Within AMSET without the carriers' screening of phonons (r²SCAN's bands fitted to HSE06's, with spin-orbit coupling), monoclinic Lu2UO6 (P2/c) (temperature: 900, bands: hse06, carriers: electrons, doping: 19) is found to have a Seebeck coefficient with 10¹⁹ electrons per cm³ at 900 K by AMSET of -623 μV/K, a peak power factor with electrons at 900 K by AMSET of 0.5 μW/(cm K²), a peak power factor with electrons at 900 K by AMSET along the best axis of 1.2 μW/(cm K²), a ratio of the best axis's peak power factor with electrons at 900 K by AMSET to the worst axis's at that doping of 15.2 and a peak figure of merit with electrons at 900 K for an assumed lattice of 0.04. Within AMSET, without screening, in r²SCAN with spin-orbit coupling, rhombohedral PbSb2Te4 (R-3m) (temperature: 900, carriers: electrons, doping: 19) is found to have a Seebeck coefficient with 10¹⁹ electrons per cm³ at 900 K by AMSET of -120 μV/K. triclinic GaS2 (P-1) was studied in AMSET without the carriers' screening of phonons (r²SCAN's bands fitted to HSE06's, with spin-orbit coupling), where its Seebeck coefficient with 10¹⁹ electrons per cm³ at 900 K by AMSET equals -496 μV/K, its rate at which polar phonons scatter electrons in the pure crystal at 900 K equals 323.1 per ps, its share of polar phonons in the pure crystal's scattering of electrons at 900 K equals 66 % and its conductivity with 10¹⁹ electrons per cm³ at 900 K by AMSET equals 9 S/cm. Within AMSET without the carriers' screening of phonons (r²SCAN's bands fitted to HSE06's, with spin-orbit coupling), Zn2TeSe (I-42d) is found to have a Seebeck coefficient with 10¹⁹ electrons per cm³ at 900 K by AMSET of -189 μV/K, a rate at which polar phonons scatter electrons in the pure crystal at 900 K of 92.6 per ps, a share of polar phonons in the pure crystal's scattering of electrons at 900 K of 93 % and a conductivity with 10¹⁹ electrons per cm³ at 900 K by AMSET of 149 S/cm. Within AMSET without the carriers' screening of phonons (r²SCAN's bands fitted to HSE06's, with spin-orbit coupling), orthorhombic Mg2Cd3TeS4 (Cmc21) (temperature: 900, bands: hse06, carriers: electrons, doping: 19) is found to have a Seebeck coefficient with 10¹⁹ electrons per cm³ at 900 K by AMSET of -243 μV/K, a peak power factor with electrons at 900 K by AMSET of 3.9 μW/(cm K²), a peak power factor with electrons at 900 K by AMSET along the best axis of 4.1 μW/(cm K²), a ratio of the best axis's peak power factor with electrons at 900 K by AMSET to the worst axis's at that doping of 1.1 and a peak figure of merit with electrons at 900 K for an assumed lattice of 0.28. tetragonal Ga4SnSb2Te (I-42m) was studied in AMSET without the carriers' screening of phonons (r²SCAN's bands fitted to HSE06's, with spin-orbit coupling), where its Seebeck coefficient with 10¹⁹ electrons per cm³ at 900 K by AMSET equals -294 μV/K and its rate at which polar phonons scatter electrons in the pure crystal at 900 K equals 16.8 per ps. Within AMSET without the carriers' screening of phonons (r²SCAN's bands fitted to HSE06's, with spin-orbit coupling), tetragonal AgZn2InTe4 (I-42m) is found to have a Seebeck coefficient with 10¹⁹ electrons per cm³ at 900 K by AMSET of -173 μV/K and a rate at which polar phonons scatter electrons in the pure crystal at 900 K of 63.3 per ps. chalcopyrite CuGaTe2 (I-42d) was studied in AMSET without the carriers' screening of phonons (r²SCAN's bands fitted to HSE06's, with spin-orbit coupling), where its Seebeck coefficient with 10¹⁹ electrons per cm³ at 900 K by AMSET equals -302 μV/K and its rate at which polar phonons scatter electrons in the pure crystal at 900 K equals 38.2 per ps. Within AMSET without the carriers' screening of phonons (r²SCAN's bands fitted to HSE06's, with spin-orbit coupling), Zn2PbSiAs4 (I-4) is found to have a Seebeck coefficient with 10¹⁹ electrons per cm³ at 900 K by AMSET of -327 μV/K, a rate at which polar phonons scatter electrons in the pure crystal at 900 K of 29.4 per ps, a share of polar phonons in the pure crystal's scattering of electrons at 900 K of 84 % and a conductivity with 10¹⁹ electrons per cm³ at 900 K by AMSET of 279 S/cm. Within AMSET, without screening, in r²SCAN with spin-orbit coupling, Cu2AlBSe4 (I-4) (temperature: 900, carriers: electrons, doping: 19) is found to have a Seebeck coefficient with 10¹⁹ electrons per cm³ at 900 K by AMSET of -420 μV/K. LiVO3 (R-3) (temperature: 900, bands: hse06, carriers: electrons, doping: 19) was studied in AMSET without the carriers' screening of phonons (r²SCAN's bands fitted to HSE06's, with spin-orbit coupling), where its Seebeck coefficient with 10¹⁹ electrons per cm³ at 900 K by AMSET equals -637 μV/K, its peak power factor with electrons at 900 K by AMSET equals 3.6 μW/(cm K²), its peak power factor with electrons at 900 K by AMSET along the best axis equals 5.1 μW/(cm K²), its ratio of the best axis's peak power factor with electrons at 900 K by AMSET to the worst axis's at that doping equals 8.3 and its peak figure of merit with electrons at 900 K for an assumed lattice equals 0.31. monoclinic Cu2Al2Te3Se (C2) was studied in AMSET without the carriers' screening of phonons (r²SCAN's bands fitted to HSE06's, with spin-orbit coupling), where its Seebeck coefficient with 10¹⁹ electrons per cm³ at 900 K by AMSET equals -284 μV/K, its rate at which polar phonons scatter electrons in the pure crystal at 900 K equals 54.2 per ps and its share of polar phonons in the pure crystal's scattering of electrons at 900 K equals 93 %.